Simulation summary

BaZn$_2$Ge$_2$ in I4/mmm; r2SCAN; orbital-resolved DOS at E$_F$ for Ba 5d (eV⁻¹ per Ba atom) 0.13; orbital-resolved DOS at E$_F$ for Zn 3d (eV⁻¹ per Zn atom) 0.007; orbital-resolved DOS at E$_F$ for Ge 4s (eV⁻¹ per Ge atom) 0.013; orbital-resolved DOS at E$_F$ for Ge 4p (eV⁻¹ per Ge atom) 0.20
Tl6SeO12 in R-3; r2SCAN; orbital-resolved DOS at E$_F$ for Tl 6s (eV⁻¹ per Tl atom) 0.00; orbital-resolved DOS at E$_F$ for Tl 6p (eV⁻¹ per Tl atom) 0.00; orbital-resolved DOS at E$_F$ for Se 4p (eV⁻¹ per Se atom) 0.00; orbital-resolved DOS at E$_F$ for O 2p (eV⁻¹ per O atom) 0.027
CeOs$_2$B$_2$ in Fddd; r2SCAN; orbital-resolved DOS at E$_F$ for Ce 5d (eV⁻¹ per Ce atom) 0.37; orbital-resolved DOS at E$_F$ for Ce 4f (eV⁻¹ per Ce atom) 3.04; orbital-resolved DOS at E$_F$ for Os 5d (eV⁻¹ per Os atom) 0.36; orbital-resolved DOS at E$_F$ for B 2p (eV⁻¹ per B atom) 0.11
V$_6$ZnGa$_2$ in P$\bar{1}$; r2SCAN; orbital-resolved DOS at E$_F$ for V 3d (eV⁻¹ per V atom) 0.68; orbital-resolved DOS at E$_F$ for Zn 3d (eV⁻¹ per Zn atom) 0.020; orbital-resolved DOS at E$_F$ for Ga 4s (eV⁻¹ per Ga atom) 0.014; orbital-resolved DOS at E$_F$ for Ga 4p (eV⁻¹ per Ga atom) 0.12
ZrTiCo in P4/nmm; r2SCAN; orbital-resolved DOS at E$_F$ for Zr 4d (eV⁻¹ per Zr atom) 0.82; orbital-resolved DOS at E$_F$ for Ti 3d (eV⁻¹ per Ti atom) 0.63; orbital-resolved DOS at E$_F$ for Co 3d (eV⁻¹ per Co atom) 0.58
Pt3AuB in C2/m; r2SCAN; orbital-resolved DOS at E$_F$ for Pt 5d (eV⁻¹ per Pt atom) 0.31; orbital-resolved DOS at E$_F$ for Au 5d (eV⁻¹ per Au atom) 0.12; orbital-resolved DOS at E$_F$ for B 2p (eV⁻¹ per B atom) 0.15
Sr$_3$Co$_2$TiO$_9$ in C2; r2SCAN+U; orbital-resolved DOS at E$_F$ for Sr 4d (eV⁻¹ per Sr atom) 0.005; orbital-resolved DOS at E$_F$ for Co 3d (eV⁻¹ per Co atom) 0.058; orbital-resolved DOS at E$_F$ for Ti 3d (eV⁻¹ per Ti atom) 0.015; orbital-resolved DOS at E$_F$ for O 2p (eV⁻¹ per O atom) 0.13
Mg2Ir2Sn in Immm; r2SCAN; orbital-resolved DOS at E$_F$ for Ir 5d (eV⁻¹ per Ir atom) 0.59; orbital-resolved DOS at E$_F$ for Sn 5s (eV⁻¹ per Sn atom) 0.074; orbital-resolved DOS at E$_F$ for Sn 5p (eV⁻¹ per Sn atom) 0.35
C$_{26}$H$_{22}$N$_6$S$_8$ in P$\bar{1}$; r2SCAN+rVV10; orbital-resolved DOS at E$_F$ for C 2p (eV⁻¹ per C atom) 0.048; orbital-resolved DOS at E$_F$ for H 1s (eV⁻¹ per H atom) 0.002; orbital-resolved DOS at E$_F$ for N 2p (eV⁻¹ per N atom) 0.024; orbital-resolved DOS at E$_F$ for S 3p (eV⁻¹ per S atom) 0.18
K8Na3Tl13 in R-3m; r2SCAN; orbital-resolved DOS at E$_F$ for Tl 6s (eV⁻¹ per Tl atom) 0.035; orbital-resolved DOS at E$_F$ for Tl 6p (eV⁻¹ per Tl atom) 0.30
MgCoRhSn in F$\bar{4}$3m; r2SCAN; orbital-resolved DOS at E$_F$ for Co 3d (eV⁻¹ per Co atom) 0.29; orbital-resolved DOS at E$_F$ for Rh 4d (eV⁻¹ per Rh atom) 0.29; orbital-resolved DOS at E$_F$ for Sn 5s (eV⁻¹ per Sn atom) 0.027; orbital-resolved DOS at E$_F$ for Sn 5p (eV⁻¹ per Sn atom) 0.24
CoTe$_2$I in P$\bar{1}$; r2SCAN+rVV10; orbital-resolved DOS at E$_F$ for Co 3d (eV⁻¹ per Co atom) 0.53; orbital-resolved DOS at E$_F$ for Te 5s (eV⁻¹ per Te atom) 0.011; orbital-resolved DOS at E$_F$ for Te 5p (eV⁻¹ per Te atom) 0.37; orbital-resolved DOS at E$_F$ for I 5p (eV⁻¹ per I atom) 0.66
BaTb$_2$Mn$_2$O$_7$ in C2/m; r2SCAN+U; orbital-resolved DOS at E$_F$ for Ba 5d (eV⁻¹ per Ba atom) 0.003; orbital-resolved DOS at E$_F$ for Tb 5d (eV⁻¹ per Tb atom) 0.009; orbital-resolved DOS at E$_F$ for Mn 3d (eV⁻¹ per Mn atom) 0.25; orbital-resolved DOS at E$_F$ for O 2p (eV⁻¹ per O atom) 0.066
Zr$_5$Co$_2$Bi in I4/mcm; r2SCAN; orbital-resolved DOS at E$_F$ for Zr 4d (eV⁻¹ per Zr atom) 1.07; orbital-resolved DOS at E$_F$ for Co 3d (eV⁻¹ per Co atom) 0.68; orbital-resolved DOS at E$_F$ for Bi 6s (eV⁻¹ per Bi atom) 0.019; orbital-resolved DOS at E$_F$ for Bi 6p (eV⁻¹ per Bi atom) 0.13
CaIrGaAl in Cmc2$_1$; r2SCAN; orbital-resolved DOS at E$_F$ for Ca 3d (eV⁻¹ per Ca atom) 0.32; orbital-resolved DOS at E$_F$ for Ir 5d (eV⁻¹ per Ir atom) 0.42; orbital-resolved DOS at E$_F$ for Ga 4s (eV⁻¹ per Ga atom) 0.048; orbital-resolved DOS at E$_F$ for Ga 4p (eV⁻¹ per Ga atom) 0.43; orbital-resolved DOS at E$_F$ for Al 3p (eV⁻¹ per Al atom) 0.43
TiVC2 in R-3m; r2SCAN; orbital-resolved DOS at E$_F$ for Ti 3d (eV⁻¹ per Ti atom) 0.30; orbital-resolved DOS at E$_F$ for V 3d (eV⁻¹ per V atom) 0.95; orbital-resolved DOS at E$_F$ for C 2p (eV⁻¹ per C atom) 0.15
YMg2Cu3 in P63/mmc; r2SCAN; orbital-resolved DOS at E$_F$ for Y 4d (eV⁻¹ per Y atom) 1.24; orbital-resolved DOS at E$_F$ for Cu 3d (eV⁻¹ per Cu atom) 0.077
Hf$_5$Ni$_2$Ir in I4/mcm; r2SCAN; orbital-resolved DOS at E$_F$ for Hf 5d (eV⁻¹ per Hf atom) 1.02; orbital-resolved DOS at E$_F$ for Ni 3d (eV⁻¹ per Ni atom) 0.60; orbital-resolved DOS at E$_F$ for Ir 5d (eV⁻¹ per Ir atom) 0.32
MnNiSb$_2$ in P$\bar{3}$m1; r2SCAN; orbital-resolved DOS at E$_F$ for Mn 3d (eV⁻¹ per Mn atom) 0.55; orbital-resolved DOS at E$_F$ for Ni 3d (eV⁻¹ per Ni atom) 0.65; orbital-resolved DOS at E$_F$ for Sb 5s (eV⁻¹ per Sb atom) 0.060; orbital-resolved DOS at E$_F$ for Sb 5p (eV⁻¹ per Sb atom) 0.40
Ba$_3$AlGe$_3$ in Imm2; r2SCAN; orbital-resolved DOS at E$_F$ for Ba 5d (eV⁻¹ per Ba atom) 0.52; orbital-resolved DOS at E$_F$ for Al 3p (eV⁻¹ per Al atom) 0.33; orbital-resolved DOS at E$_F$ for Ge 4s (eV⁻¹ per Ge atom) 0.039; orbital-resolved DOS at E$_F$ for Ge 4p (eV⁻¹ per Ge atom) 0.16
Ni$_2$S$_3$ in R$\bar{3}$; r2SCAN; orbital-resolved DOS at E$_F$ for Ni 3d (eV⁻¹ per Ni atom) 0.32; orbital-resolved DOS at E$_F$ for S 3p (eV⁻¹ per S atom) 0.28
Ba$_{12}$Pt$_2$Au$_5$ in C2/m; r2SCAN; orbital-resolved DOS at E$_F$ for Ba 5d (eV⁻¹ per Ba atom) 0.83; orbital-resolved DOS at E$_F$ for Pt 5d (eV⁻¹ per Pt atom) 0.037; orbital-resolved DOS at E$_F$ for Au 5d (eV⁻¹ per Au atom) 0.024
Ti3Cu4Ge4 in Immm; r2SCAN; orbital-resolved DOS at E$_F$ for Ti 3d (eV⁻¹ per Ti atom) 0.99; orbital-resolved DOS at E$_F$ for Cu 3d (eV⁻¹ per Cu atom) 0.076; orbital-resolved DOS at E$_F$ for Ge 4s (eV⁻¹ per Ge atom) 0.010; orbital-resolved DOS at E$_F$ for Ge 4p (eV⁻¹ per Ge atom) 0.13
La$_2$MgCoAl in P4/mmm; r2SCAN; orbital-resolved DOS at E$_F$ for La 5d (eV⁻¹ per La atom) 1.05; orbital-resolved DOS at E$_F$ for La 4f (eV⁻¹ per La atom) 0.099; orbital-resolved DOS at E$_F$ for Co 3d (eV⁻¹ per Co atom) 0.52; orbital-resolved DOS at E$_F$ for Al 3p (eV⁻¹ per Al atom) 0.74